cubic NiLiNa2H6 (Fm-3m), at 9 GPa | DFT (r2SCAN) | density of states within about 0.2 eV of the Fermi level: 0.257 states/eV per atom
UCo5Si3 (P4/mmm), +2.25% biaxial strain in the (001) plane | HISS | density of states within about 0.2 eV of the Fermi level: 0.306 states/eV per atom | spin polarisation near the Fermi level: -12.84 % | largest spin moment on one atom: 2.150 μB
rhombohedral antimony (R-3m) | rev-vdW-DF2 | density of states within about 0.2 eV of the Fermi level: 0.226 states/eV per atom
orthorhombic Ti2SiGe (Pmmm) | LAK | density of states within about 0.2 eV of the Fermi level: 0.515 states/eV per atom | mean Fermi velocity: 4.054 10⁵ m/s
cubic NiReBa2O6 (Fm-3m) | PBEsol+U | density of states within about 0.2 eV of the Fermi level: 0.677 states/eV per atom | spin polarisation near the Fermi level: 16.29 % | largest spin moment on one atom: 1.373 μB [measured: NiReBa2O6 (six-layer hexagonal, P3m1): ordered moment = 1.6 μB (for Ni, along c, neutron powder diffraction)]
hexagonal nickel nitride (P6322), under biaxial strain of +3% in the (10-10) plane, other dimensions fixed | DFT (r2SCAN) | density of states within about 0.2 eV of the Fermi level: 0.623 states/eV per atom | energy relative to the unstrained cell: 23.77 meV/atom | mean in-plane stress, positive in tension: 12.09 GPa
LaCo2 (Fd-3m), spins ferromagnetic | DFT-PBEsol (remark: doubtful) | density of states within about 0.2 eV of the Fermi level: 1.359 states/eV per atom | spin polarisation near the Fermi level: -13.79 %
orthorhombic Sn4CSi3 (Amm2), under biaxial strain of +1% in the (001) plane, other dimensions fixed | DFT-PBEsol | density of states within about 0.2 eV of the Fermi level: 0.118 states/eV per atom | energy relative to the unstrained cell: 2.117 meV/atom | mean in-plane stress, positive in tension: 1.451 GPa